Relaxed structures from a DFT study of Ge at the coincidence interface of Rh(111) with Al-terminated α-Al2O3(0001)

They can include metastable forms and reference structures, such as a clean host or a free molecule. Learned potentials proposed many of the starting structures, and made any amorphous part.

A periodic cell (GeRh107), relaxed in r2SCAN:
108
Lattice="11.4019 0 0 0 11.4019 0 0 0 11.4019" pbc="T T T"
Rh -0.001 0 0
Rh 3.8 0 0
Ge 7.601 0 0
Rh 1.901 1.901 0
Rh 5.702 1.898 -0.001
Rh 9.499 1.897 0
Rh 0.005 3.806 0
Rh 3.795 3.807 0
Rh 7.6 3.799 0
Rh 1.9 5.701 0
Rh 5.7 5.701 0
Rh 9.501 5.7 0
Rh 0.005 7.594 0.001
Rh 3.794 7.595 0
Rh 7.601 7.603 0
Rh 1.899 9.5 0
Rh 5.702 9.504 0
Rh 9.499 9.503 0.001
Rh 1.9 0 1.9
Rh 5.703 -0.001 1.897
Rh 9.5 0 1.898
Rh -0.001 1.902 1.902
Rh 3.802 1.901 1.901
Rh 7.6 1.897 1.898
Rh 1.901 3.801 1.903
Rh 5.699 3.799 1.901
Rh 9.502 3.798 1.901
Rh 0 5.7 1.903
Rh 3.8 5.7 1.903
Rh 7.601 5.7 1.9
Rh 1.9 7.6 1.903
Rh 5.699 7.602 1.901
Rh 9.503 7.601 1.902
Rh 3.801 9.501 1.902
Rh 7.601 9.504 1.898
Rh 11.4 9.5 1.902
Rh 0.005 0 3.806
Rh 3.795 0 3.807
Rh 7.6 0 3.8
Rh 1.901 1.902 3.801
Rh 5.699 1.901 3.8
Rh 9.501 1.901 3.8
Rh 3.802 3.799 3.8
Rh 7.6 3.806 3.806
Rh 11.4 3.798 3.8
Rh 1.9 5.7 3.802
Rh 5.699 5.701 3.801
Rh 9.503 5.7 3.802
Rh 3.802 7.603 3.8
Rh 7.601 7.595 3.806
Rh 11.4 7.602 3.8
Rh 1.9 9.499 3.801
Rh 5.7 9.5 3.799
Rh 9.502 9.501 3.799
Rh 1.9 0 5.701
Rh 5.7 -0.001 5.701
Rh 9.501 0 5.701
Rh 0 1.902 5.702
Rh 3.8 1.902 5.701
Rh 7.601 1.9 5.701
Rh 1.9 3.801 5.701
Rh 5.698 3.801 5.701
Rh 9.503 3.8 5.701
Rh 0 5.7 5.701
Rh 3.799 5.701 5.701
Rh 7.601 5.701 5.701
Rh 1.9 7.6 5.701
Rh 5.698 7.601 5.701
Rh 9.503 7.6 5.701
Rh -0.001 9.499 5.701
Rh 3.8 9.499 5.701
Rh 7.601 9.501 5.701
Rh 0.005 0 7.595
Rh 3.795 -0.001 7.596
Rh 7.601 0 7.602
Rh 1.9 1.902 7.601
Rh 5.699 1.901 7.603
Rh 9.502 1.901 7.603
Rh 3.802 3.799 7.602
Rh 7.6 3.807 7.596
Rh 11.4 3.799 7.602
Rh 1.9 5.701 7.599
Rh 5.698 5.701 7.6
Rh 9.503 5.7 7.601
Rh 3.801 7.603 7.602
Rh 7.601 7.595 7.596
Rh 11.4 7.602 7.602
Rh 1.899 9.499 7.601
Rh 5.7 9.5 7.603
Rh 9.502 9.501 7.602
Rh 1.9 -0.001 9.502
Rh 5.702 -0.001 9.504
Rh 9.498 0 9.505
Rh -0.001 1.901 9.5
Rh 3.801 1.901 9.5
Rh 7.6 1.898 9.504
Rh 1.899 3.801 9.499
Rh 5.698 3.8 9.5
Rh 9.502 3.799 9.501
Rh -0.001 5.701 9.499
Rh 3.799 5.701 9.499
Rh 7.6 5.701 9.503
Rh 1.899 7.6 9.499
Rh 5.699 7.603 9.501
Rh 9.502 7.602 9.501
Rh 3.8 9.499 9.5
Rh 7.601 9.504 9.504
Rh 11.4 9.5 9.501

A periodic cell (GeRh108), relaxed in r2SCAN:
109
Lattice="11.4019 0 0 0 11.4019 0 0 0 11.4019" pbc="T T T"
Ge 1.898 1.9 1.898
Rh 4.145 1.9 1.899
Rh 7.6 1.901 1.899
Rh 11.054 1.902 1.899
Rh 5.742 3.857 1.899
Rh 9.458 3.857 1.899
Rh 1.898 4.147 1.899
Rh 3.854 5.743 1.898
Rh 7.6 5.713 1.899
Rh 11.345 5.744 1.9
Rh 1.899 7.602 1.899
Rh 5.711 7.601 1.899
Rh 9.489 7.602 1.899
Rh 3.855 9.459 1.898
Rh 7.599 9.491 1.899
Rh 11.345 9.46 1.9
Rh 1.9 11.056 1.899
Rh 5.742 11.346 1.899
Rh 9.458 11.346 1.898
Rh 3.805 3.807 3.804
Rh 7.6 3.814 3.812
Rh 11.394 3.807 3.806
Rh 5.71 5.711 3.809
Rh 9.49 5.712 3.81
Rh 3.812 7.601 3.812
Rh 7.6 7.601 3.799
Rh 11.389 7.602 3.811
Rh 5.71 9.491 3.809
Rh 9.49 9.492 3.81
Rh 3.805 11.397 3.805
Rh 7.6 11.39 3.812
Rh 11.394 11.396 3.805
Rh 5.742 1.901 3.854
Rh 9.459 1.901 3.856
Rh 1.898 5.743 3.855
Rh 1.898 9.46 3.855
Rh 1.899 1.901 4.145
Rh 3.854 1.9 5.742
Rh 7.6 1.901 5.711
Rh 11.344 1.901 5.741
Rh 5.71 3.811 5.71
Rh 9.49 3.811 5.71
Rh 1.899 3.857 5.742
Rh 3.809 5.711 5.71
Rh 7.6 5.706 5.703
Rh 11.39 5.713 5.711
Rh 1.899 7.601 5.711
Rh 5.704 7.601 5.703
Rh 9.495 7.603 5.704
Rh 3.809 9.491 5.71
Rh 7.6 9.498 5.703
Rh 11.391 9.492 5.71
Rh 1.899 11.347 5.742
Rh 5.709 11.393 5.71
Rh 9.49 11.392 5.71
Rh 1.899 1.901 7.6
Rh 5.711 1.902 7.6
Rh 9.489 1.9 7.6
Rh 3.811 3.813 7.6
Rh 7.6 3.803 7.6
Rh 11.388 3.813 7.6
Rh 1.899 5.713 7.6
Rh 5.703 5.705 7.6
Rh 9.496 5.706 7.6
Rh 3.8 7.601 7.6
Rh 7.6 7.602 7.6
Rh 11.4 7.603 7.6
Rh 1.899 9.491 7.6
Rh 5.704 9.498 7.599
Rh 9.497 9.498 7.6
Rh 3.812 11.39 7.6
Rh 7.6 11.4 7.6
Rh 11.388 11.39 7.6
Rh 3.856 1.9 9.458
Rh 7.6 1.901 9.488
Rh 11.345 1.902 9.457
Rh 5.71 3.811 9.49
Rh 9.491 3.81 9.49
Rh 1.898 3.857 9.458
Rh 3.809 5.712 9.49
Rh 7.6 5.706 9.497
Rh 11.391 5.712 9.49
Rh 1.899 7.602 9.488
Rh 5.704 7.601 9.496
Rh 9.496 7.603 9.496
Rh 3.81 9.491 9.489
Rh 7.6 9.498 9.497
Rh 11.391 9.492 9.49
Rh 1.899 11.346 9.458
Rh 5.71 11.392 9.489
Rh 9.49 11.393 9.49
Rh 1.899 1.901 11.053
Rh 5.741 1.901 11.344
Rh 9.457 1.901 11.345
Rh 1.899 5.744 11.345
Rh 1.9 9.46 11.345
Rh 3.805 3.807 11.395
Rh 7.6 3.813 11.388
Rh 11.395 3.806 11.394
Rh 5.71 5.712 11.39
Rh 9.49 5.712 11.391
Rh 3.811 7.602 11.389
Rh 7.6 7.602 11.4
Rh 11.388 7.602 11.388
Rh 5.71 9.492 11.39
Rh 9.49 9.493 11.391
Rh 3.806 11.397 11.394
Rh 7.6 11.39 11.388
Rh 11.395 11.397 11.396

A periodic cell (Al32GeO48Rh83), relaxed in r2SCAN with the first 28 atoms held:
164
Lattice="8.0621 4.6547 0 -8.0621 4.6547 0 0 0 24.9" pbc="T T T"
O 1.308 0.843 20.363
O 2.65 3.04 20.363
O 0.077 3.103 20.363
O -2.723 3.17 20.363
O 5.339 3.17 20.363
O -3.954 5.43 20.363
O -1.381 5.367 20.363
O 4.108 5.43 20.363
O 6.681 5.367 20.363
O 1.308 5.498 20.363
O 2.65 7.694 20.363
O 0.077 7.758 20.363
Al -1.342 2.329 20.955
Al -5.374 4.656 20.955
Al 2.689 4.656 20.955
Al -1.342 6.983 20.955
Rh 0.012 1.549 23.277
Rh 2.687 1.564 23.277
Rh -4.019 3.876 23.277
Rh -1.344 3.892 23.277
Rh 1.336 3.872 23.277
Rh 4.043 3.876 23.277
Rh 6.718 3.892 23.277
Rh -2.695 6.2 23.277
Rh 0.012 6.203 23.277
Rh 2.687 6.219 23.277
Rh 5.367 6.2 23.277
Rh 1.336 8.527 23.277
Rh -1.343 0.788 0.538
Rh -5.373 3.115 0.539
Rh -2.679 3.095 0.537
Rh -0.013 3.098 0.538
Rh 2.688 3.116 0.539
Rh -6.71 5.422 0.539
Rh -4.043 5.425 0.538
Rh -1.344 5.442 0.539
Rh 1.354 5.422 0.539
Rh 4.018 5.426 0.536
Rh -2.678 7.751 0.539
Rh -0.013 7.754 0.538
Rh 0 -0.001 2.71
Rh -4.031 2.327 2.708
Rh -1.345 2.328 2.725
Rh 1.343 2.328 2.701
Rh 4.03 2.327 2.705
Rh -5.376 4.655 2.722
Rh -2.688 4.657 2.706
Rh 0 4.655 2.705
Rh 2.686 4.654 2.727
Rh 5.374 4.656 2.704
Rh -1.344 6.981 2.722
Rh 1.343 6.982 2.701
Rh -2.689 1.552 4.916
Rh 0.001 1.551 4.91
Rh 2.687 1.552 4.913
Rh -6.719 3.879 4.915
Rh -4.032 3.88 4.911
Rh -1.345 3.88 4.911
Rh 1.344 3.879 4.915
Rh 4.029 3.878 4.911
Rh -2.688 6.205 4.914
Rh -0.001 6.204 4.913
Rh 2.685 6.206 4.911
Rh -1.344 8.533 4.91
Rh -1.342 0.774 7.105
Rh 1.34 0.78 7.118
Rh -5.39 3.111 7.09
Rh -2.69 3.105 7.111
Rh 0.016 3.112 7.085
Rh 2.695 3.103 7.12
Rh -4.036 5.425 7.119
Rh -1.34 5.425 7.12
Rh 1.347 5.435 7.12
Rh 4.026 5.43 7.11
Rh -2.688 7.736 7.085
Rh -0.009 7.758 7.118
Rh 5.371 4.639 9.243
Rh -1.333 2.337 9.252
Rh 1.342 2.331 9.282
Rh -8.059 4.652 9.318
Rh -5.38 4.655 9.293
Rh -2.689 4.659 9.287
Rh 0.002 4.65 9.318
Rh 2.681 4.652 9.301
Rh -4.028 6.98 9.318
Rh -1.348 6.981 9.296
Rh 1.34 6.984 9.28
Rh 4.016 6.989 9.291
Ge 5.443 6.163 11.255
Rh 2.617 1.51 11.489
Rh -0.016 1.608 11.479
Rh -1.436 3.817 11.492
Rh 1.408 3.832 11.477
Rh -4.027 3.921 11.494
Rh 6.655 3.863 11.481
Rh 4.039 3.986 11.493
Rh -2.62 6.166 11.475
Rh 2.645 6.179 11.492
Rh 0 6.284 11.489
Rh 1.403 8.494 11.476
Al 4.032 2.328 13.423
Al -0.006 4.649 13.423
Al 0 9.308 13.433
Al 4.039 6.973 13.479
O 2.568 1.521 13.81
O 0.024 1.666 13.823
O -1.467 3.844 13.82
O 1.424 3.788 13.813
O 6.596 3.855 13.817
O -3.997 3.997 13.817
O 4.06 3.995 13.816
O -2.604 6.119 13.817
O 2.564 6.171 13.816
O 0.029 6.321 13.811
O 1.428 8.443 13.818
O 5.434 6.121 13.912
Al -1.349 2.325 14.812
Al 2.682 4.649 14.796
Al -5.376 4.655 14.793
Al -1.347 6.987 14.791
Al 1.339 2.325 15.05
Al -2.686 4.657 15.059
Al 5.372 4.665 15.07
Al 1.34 6.981 15.052
O -1.333 0.874 16.006
O -2.602 3.063 16.005
O -0.085 3.061 15.983
O -5.365 3.197 15.976
O 2.69 3.196 15.977
O -6.636 5.375 15.979
O -4.12 5.388 15.979
O 1.42 5.376 15.977
O 3.93 5.379 16
O -1.337 5.532 15.98
O -2.607 7.706 15.982
O -0.088 7.716 15.977
Al -4.031 2.329 16.923
Al 4.029 2.329 16.917
Al -8.059 4.654 16.922
Al 0 4.655 16.918
Al -1.343 2.326 17.404
Al -5.373 4.657 17.396
Al 2.69 4.658 17.398
Al -1.344 6.983 17.396
O 0.023 1.446 18.193
O 2.771 1.623 18.187
O -4.013 3.774 18.19
O 4.051 3.771 18.189
O 1.244 3.918 18.187
O 6.803 3.948 18.191
O -1.258 3.951 18.192
O 0.02 6.101 18.187
O -2.79 6.243 18.186
O 5.271 6.244 18.194
O 2.769 6.279 18.191
O 1.243 8.571 18.186
Al 1.345 2.329 19.243
Al -2.686 4.656 19.243
Al 5.376 4.655 19.244
Al 1.345 6.983 19.243
Al 0.001 0.002 19.496
Al -4.03 2.328 19.497
Al 4.032 2.328 19.494
Al 0.002 4.656 19.495

A periodic cell (Al32GeO48Rh83), relaxed in r2SCAN with the first 28 atoms held:
164
Lattice="8.0621 4.6547 0 -8.0621 4.6547 0 0 0 24.9" pbc="T T T"
O 1.308 0.843 20.363
O 2.65 3.04 20.363
O 0.077 3.103 20.363
O -2.723 3.17 20.363
O 5.339 3.17 20.363
O -3.954 5.43 20.363
O -1.381 5.367 20.363
O 4.108 5.43 20.363
O 6.681 5.367 20.363
O 1.308 5.498 20.363
O 2.65 7.694 20.363
O 0.077 7.758 20.363
Al -1.342 2.329 20.955
Al -5.374 4.656 20.955
Al 2.689 4.656 20.955
Al -1.342 6.983 20.955
Rh 0.012 1.549 23.277
Rh 2.687 1.564 23.277
Rh -4.019 3.876 23.277
Rh -1.344 3.892 23.277
Rh 1.336 3.872 23.277
Rh 4.043 3.876 23.277
Rh 6.718 3.892 23.277
Rh -2.695 6.2 23.277
Rh 0.012 6.203 23.277
Rh 2.687 6.219 23.277
Rh 5.367 6.2 23.277
Rh 1.336 8.527 23.277
Rh -1.344 0.787 0.544
Rh -5.375 3.116 0.54
Rh -2.677 3.096 0.54
Rh -0.01 3.097 0.542
Rh 2.686 3.115 0.542
Rh -6.708 5.425 0.543
Rh -4.041 5.425 0.543
Rh -1.344 5.443 0.54
Rh 1.353 5.425 0.544
Rh 4.02 5.424 0.539
Rh -2.677 7.752 0.54
Rh -0.011 7.752 0.54
Rh -0.001 0 2.709
Rh -4.031 2.327 2.709
Rh -1.344 2.326 2.727
Rh 1.344 2.328 2.716
Rh -5.372 4.655 2.727
Rh -2.683 4.652 2.715
Rh 0.001 4.655 2.709
Rh 2.687 4.656 2.727
Rh 5.37 4.652 2.715
Rh -4.031 6.981 2.709
Rh -1.343 6.982 2.728
Rh 1.344 6.987 2.715
Rh -2.684 1.556 4.921
Rh 0.002 1.553 4.924
Rh 2.685 1.552 4.924
Rh -4.036 3.88 4.92
Rh -1.348 3.881 4.914
Rh 1.344 3.877 4.924
Rh 4.035 3.881 4.914
Rh -2.69 6.211 4.921
Rh -0.002 6.201 4.92
Rh 2.689 6.201 4.92
Rh -1.338 8.534 4.92
Rh 1.343 8.529 4.915
Rh -1.342 0.776 7.123
Rh 1.345 0.779 7.128
Rh -2.689 3.105 7.123
Rh 0.002 3.103 7.128
Rh 2.687 3.103 7.127
Rh 5.378 3.106 7.124
Rh -4.031 5.431 7.123
Rh -1.345 5.432 7.123
Rh 1.345 5.431 7.124
Rh 4.034 5.432 7.122
Rh 0.001 7.756 7.123
Rh 2.688 7.755 7.122
Rh 0.003 0.009 9.32
Rh -4.03 2.328 9.321
Rh -1.332 2.328 9.3
Ge 1.344 2.328 9.315
Rh 4.024 2.324 9.319
Rh 0.006 4.65 9.319
Rh 2.682 4.646 9.299
Rh -5.379 4.664 9.299
Rh -2.685 4.653 9.288
Rh 5.373 4.653 9.287
Rh -1.343 6.982 9.297
Rh 1.345 6.984 9.288
Rh -0.004 1.622 11.466
Rh -6.643 3.84 11.485
Rh -1.417 3.832 11.484
Rh 1.406 3.847 11.464
Rh 6.635 3.835 11.483
Rh -4.025 3.963 11.481
Rh 4.026 3.964 11.485
Rh -5.435 6.167 11.463
Rh -2.608 6.157 11.483
Rh 2.61 6.17 11.479
Rh 5.445 6.158 11.48
Rh 0.003 6.299 11.483
Al -0.001 0.005 13.42
Al -4.03 2.328 13.419
Al 0.005 4.655 13.419
Al -4.033 6.978 13.418
O 2.567 1.527 13.819
O 0.039 1.67 13.818
O 1.427 3.788 13.819
O -1.458 3.851 13.812
O 6.601 3.85 13.812
O -3.997 3.997 13.811
O 4.064 3.993 13.812
O -2.602 6.119 13.813
O 5.461 6.12 13.812
O 2.57 6.176 13.812
O 0.034 6.323 13.812
O 1.427 8.449 13.812
Al -1.341 2.328 14.79
Al -5.374 4.657 14.79
Al 2.687 4.654 14.79
Al -1.343 6.982 14.79
Al -2.686 4.655 15.049
Al 5.375 4.655 15.049
Al 1.345 6.983 15.049
Al 1.345 2.328 15.05
O -1.337 0.873 15.977
O -2.605 3.05 15.976
O -0.087 3.06 15.98
O -5.368 3.201 15.976
O 2.694 3.202 15.981
O -6.635 5.377 15.98
O -4.117 5.388 15.977
O 1.426 5.378 15.977
O 3.945 5.388 15.975
O -1.337 5.528 15.977
O -2.605 7.705 15.977
O -0.086 7.715 15.976
Al 0.001 0.001 16.915
Al -4.03 2.328 16.914
Al 4.032 2.328 16.915
Al 0.001 4.656 16.915
Al -1.342 2.328 17.394
Al -5.374 4.656 17.394
Al 2.688 4.655 17.394
Al -1.343 6.983 17.395
O 0.021 1.445 18.186
O 2.772 1.623 18.186
O -4.011 3.773 18.185
O 4.052 3.773 18.186
O 1.242 3.917 18.186
O -1.26 3.95 18.186
O 6.802 3.95 18.186
O 0.02 6.1 18.185
O -2.789 6.244 18.186
O 5.274 6.244 18.185
O 2.772 6.277 18.185
O 1.242 8.571 18.186
Al 1.345 2.329 19.243
Al -2.686 4.655 19.243
Al 5.376 4.656 19.243
Al 1.345 6.983 19.243
Al 0.001 0.001 19.494
Al -4.03 2.328 19.494
Al 4.032 2.328 19.494
Al 0.001 4.656 19.494

A periodic cell (Al32GeO48Rh83), relaxed in r2SCAN with the first 28 atoms held:
164
Lattice="8.0621 4.6547 0 -8.0621 4.6547 0 0 0 24.9" pbc="T T T"
O 1.308 0.843 20.363
O 2.65 3.04 20.363
O 0.077 3.103 20.363
O -2.723 3.17 20.363
O 5.339 3.17 20.363
O -3.954 5.43 20.363
O -1.381 5.367 20.363
O 4.108 5.43 20.363
O 6.681 5.367 20.363
O 1.308 5.498 20.363
O 2.65 7.694 20.363
O 0.077 7.758 20.363
Al -1.342 2.329 20.955
Al -5.374 4.656 20.955
Al 2.689 4.656 20.955
Al -1.342 6.983 20.955
Rh 0.012 1.549 23.277
Rh 2.687 1.564 23.277
Rh -4.019 3.876 23.277
Rh -1.344 3.892 23.277
Rh 1.336 3.872 23.277
Rh 4.043 3.876 23.277
Rh 6.718 3.892 23.277
Rh -2.695 6.2 23.277
Rh 0.012 6.203 23.277
Rh 2.687 6.219 23.277
Rh 5.367 6.2 23.277
Rh 1.336 8.527 23.277
Rh -1.343 0.79 0.542
Rh -5.373 3.117 0.54
Rh -2.676 3.095 0.542
Rh -0.013 3.098 0.542
Rh 2.688 3.117 0.54
Rh -6.707 5.422 0.544
Rh -4.043 5.425 0.54
Rh -1.343 5.445 0.544
Rh 1.354 5.422 0.54
Rh 4.018 5.425 0.543
Rh -2.677 7.75 0.54
Rh -0.013 7.753 0.539
Rh 0.001 0.001 2.709
Rh -4.031 2.327 2.71
Rh -1.343 2.328 2.736
Rh 1.344 2.327 2.707
Rh 4.031 2.328 2.71
Rh -5.37 4.653 2.736
Rh -2.687 4.656 2.707
Rh -0.001 4.655 2.71
Rh 2.683 4.653 2.736
Rh 5.373 4.655 2.707
Rh -1.344 6.987 2.736
Rh 1.343 6.982 2.707
Rh -2.686 1.552 4.924
Rh -0.001 1.553 4.924
Rh 2.683 1.556 4.921
Rh -4.034 3.88 4.916
Rh -1.345 3.877 4.924
Rh 1.346 3.881 4.916
Rh 4.037 3.88 4.921
Rh -2.689 6.201 4.922
Rh 0.002 6.202 4.92
Rh 2.69 6.211 4.92
Rh -1.344 8.53 4.916
Rh 1.338 8.534 4.921
Rh -1.343 0.78 7.128
Rh -5.376 3.107 7.124
Rh -2.683 3.102 7.128
Rh -0.003 3.103 7.127
Rh 2.691 3.107 7.124
Rh -6.717 5.43 7.124
Rh -4.036 5.433 7.124
Rh -1.342 5.432 7.124
Rh 1.348 5.431 7.125
Rh 4.03 5.431 7.124
Rh -2.686 7.754 7.124
Rh -0.002 7.755 7.124
Rh -0.002 0.008 9.32
Rh -4.022 2.326 9.32
Ge -1.344 2.328 9.33
Rh 1.333 2.326 9.287
Rh 4.031 2.328 9.322
Rh -2.682 4.647 9.287
Rh -0.007 4.65 9.32
Rh -5.373 4.654 9.302
Rh 2.684 4.654 9.302
Rh 5.38 4.665 9.288
Rh -1.344 6.986 9.303
Rh 1.344 6.982 9.285
Rh 0.008 1.618 11.464
Rh -6.639 3.833 11.484
Rh 1.412 3.83 11.486
Rh 6.64 3.843 11.486
Rh -1.408 3.853 11.463
Rh -4.025 3.962 11.487
Rh 4.027 3.963 11.481
Rh -5.447 6.161 11.48
Rh -2.614 6.167 11.482
Rh 2.606 6.159 11.483
Rh 5.427 6.165 11.465
Rh 0 6.298 11.484
Al 0.003 0.005 13.421
Al 4.031 2.328 13.42
Al -0.005 4.654 13.421
Al 4.035 6.978 13.422
O 2.569 1.523 13.814
O 0.03 1.671 13.819
O -1.461 3.845 13.819
O 1.426 3.793 13.814
O 6.603 3.852 13.814
O -3.997 3.994 13.814
O 4.065 3.997 13.813
O -2.603 6.119 13.814
O 5.464 6.122 13.819
O 2.57 6.177 13.814
O 0.034 6.323 13.814
O 1.428 8.447 13.815
Al -1.343 2.328 14.796
Al -5.373 4.655 14.791
Al 2.687 4.655 14.791
Al -1.343 6.983 14.791
Al 1.342 2.328 15.05
Al -2.685 4.654 15.05
Al 5.376 4.657 15.05
Al 1.344 6.983 15.05
O -1.338 0.873 15.982
O -2.605 3.051 15.982
O -0.086 3.06 15.982
O -5.368 3.201 15.978
O 2.693 3.201 15.977
O -6.636 5.377 15.978
O -4.117 5.387 15.977
O 1.426 5.377 15.978
O 3.944 5.388 15.978
O -1.337 5.529 15.978
O -2.606 7.705 15.977
O -0.087 7.715 15.978
Al 0.001 0.001 16.916
Al -4.03 2.328 16.916
Al 4.032 2.328 16.915
Al 0.001 4.656 16.916
Al -1.343 2.328 17.397
Al -5.374 4.656 17.395
Al 2.688 4.656 17.395
Al -1.343 6.983 17.395
O 0.021 1.445 18.187
O 2.771 1.623 18.185
O -4.011 3.773 18.186
O 4.052 3.773 18.185
O 1.243 3.917 18.186
O 6.802 3.95 18.186
O -1.26 3.95 18.187
O 0.021 6.1 18.186
O -2.789 6.244 18.185
O 5.273 6.244 18.187
O 2.771 6.277 18.186
O 1.242 8.571 18.186
Al 1.345 2.329 19.243
Al -2.686 4.656 19.243
Al 5.376 4.655 19.243
Al 1.345 6.983 19.243
Al 0.001 0.001 19.494
Al -4.03 2.328 19.494
Al 4.032 2.328 19.494
Al 0.001 4.656 19.494

A periodic cell (Al32GeO48Rh83), relaxed in r2SCAN with the first 28 atoms held:
164
Lattice="8.0621 4.6547 0 -8.0621 4.6547 0 0 0 24.9" pbc="T T T"
O 1.308 0.843 20.363
O 2.65 3.04 20.363
O 0.077 3.103 20.363
O -2.723 3.17 20.363
O 5.339 3.17 20.363
O -3.954 5.43 20.363
O -1.381 5.367 20.363
O 4.108 5.43 20.363
O 6.681 5.367 20.363
O 1.308 5.498 20.363
O 2.65 7.694 20.363
O 0.077 7.758 20.363
Al -1.342 2.329 20.955
Al -5.374 4.656 20.955
Al 2.689 4.656 20.955
Al -1.342 6.983 20.955
Rh 0.012 1.549 23.277
Rh 2.687 1.564 23.277
Rh -4.019 3.876 23.277
Rh -1.344 3.892 23.277
Rh 1.336 3.872 23.277
Rh 4.043 3.876 23.277
Rh 6.718 3.892 23.277
Rh -2.695 6.2 23.277
Rh 0.012 6.203 23.277
Rh 2.687 6.219 23.277
Rh 5.367 6.2 23.277
Rh 1.336 8.527 23.277
Rh -1.341 0.788 0.542
Rh -5.372 3.115 0.543
Rh -2.679 3.095 0.54
Rh -0.012 3.101 0.543
Rh 2.69 3.115 0.541
Rh -6.71 5.422 0.541
Rh -4.043 5.427 0.54
Rh -1.342 5.443 0.541
Rh 1.353 5.422 0.541
Rh 4.019 5.427 0.54
Rh -2.679 7.75 0.543
Rh -0.012 7.755 0.541
Rh 0 0.001 2.716
Rh -4.027 2.325 2.719
Rh -1.342 2.329 2.727
Rh 1.342 2.329 2.706
Rh 4.026 2.325 2.719
Rh -5.374 4.654 2.727
Rh -2.688 4.655 2.707
Rh 0 4.66 2.719
Rh 2.687 4.655 2.729
Rh 5.374 4.654 2.706
Rh -1.345 6.983 2.727
Rh 1.345 6.983 2.706
Rh 0.001 1.55 4.921
Rh -2.69 1.553 4.918
Rh 2.689 1.553 4.917
Rh -6.72 3.88 4.921
Rh -4.034 3.883 4.92
Rh -1.347 3.875 4.921
Rh 1.345 3.874 4.921
Rh 4.034 3.884 4.921
Rh 6.719 3.88 4.921
Rh -2.682 6.207 4.921
Rh 0 6.204 4.918
Rh 2.682 6.207 4.921
Rh -1.335 0.773 7.126
Rh 1.338 0.772 7.125
Rh -5.375 3.106 7.121
Rh -2.69 3.103 7.124
Rh -0.001 3.102 7.121
Rh 2.692 3.104 7.124
Rh 5.378 3.104 7.122
Rh -4.03 5.435 7.124
Rh -1.34 5.429 7.124
Rh 1.343 5.428 7.125
Rh 4.029 5.434 7.124
Rh 0 7.767 7.126
Rh -4.03 2.327 9.32
Rh -1.338 2.321 9.296
Rh 1.336 2.321 9.283
Rh 4.029 2.327 9.32
Rh -5.385 4.653 9.296
Rh -2.687 4.655 9.284
Rh 0 4.657 9.32
Rh 2.688 4.655 9.298
Rh 5.384 4.653 9.284
Rh -1.34 6.993 9.297
Rh 1.341 6.991 9.283
Ge 0 0.001 9.437
Rh 2.613 1.51 11.483
Rh 0 1.642 11.493
Rh -1.418 3.842 11.477
Rh 1.415 3.839 11.478
Rh 6.638 3.835 11.493
Rh -4.027 3.96 11.477
Rh 4.029 3.961 11.479
Rh -2.62 6.162 11.477
Rh 2.615 6.163 11.478
Rh 5.446 6.164 11.484
Rh 0 6.29 11.485
Rh 1.421 8.487 11.493
Al 0.001 0.001 13.439
Al -4.031 2.329 13.417
Al 4.031 2.328 13.417
Al 0 4.655 13.417
O 2.57 1.524 13.817
O 0.033 1.67 13.81
O 1.427 3.793 13.818
O 6.601 3.849 13.81
O -1.46 3.852 13.818
O -3.996 3.995 13.818
O 4.065 3.995 13.818
O -2.605 6.12 13.818
O 5.458 6.12 13.816
O 2.571 6.178 13.818
O 0.034 6.323 13.816
O 1.43 8.447 13.81
Al -1.344 2.33 14.792
Al -5.372 4.656 14.792
Al 2.688 4.655 14.793
Al -1.344 6.981 14.792
Al 1.346 2.33 15.051
Al -2.687 4.656 15.052
Al 5.373 4.655 15.051
Al 1.345 6.981 15.051
O -1.336 0.872 15.975
O -2.605 3.05 15.981
O -0.087 3.059 15.979
O -5.369 3.202 15.979
O 2.694 3.202 15.98
O -6.639 5.377 15.975
O -4.118 5.387 15.981
O 1.426 5.377 15.98
O 3.944 5.388 15.98
O -1.337 5.529 15.981
O -2.604 7.706 15.979
O -0.085 7.717 15.975
Al 0.001 0.001 16.916
Al -4.03 2.328 16.916
Al 4.032 2.329 16.916
Al 0.001 4.655 16.916
Al -1.343 2.329 17.396
Al -5.373 4.655 17.396
Al 2.688 4.656 17.396
Al -1.343 6.982 17.396
O 0.02 1.446 18.185
O 2.771 1.623 18.186
O -4.01 3.772 18.186
O 4.052 3.773 18.186
O 1.242 3.917 18.186
O -1.26 3.951 18.186
O 6.803 3.95 18.185
O 0.021 6.101 18.186
O -2.789 6.244 18.186
O 5.274 6.243 18.186
O 2.771 6.278 18.186
O 1.242 8.572 18.185
Al 1.345 2.329 19.243
Al -2.686 4.656 19.244
Al 5.376 4.656 19.244
Al 1.345 6.983 19.243
Al 0.001 0.001 19.495
Al -4.03 2.328 19.495
Al 4.032 2.328 19.495
Al 0.001 4.656 19.495
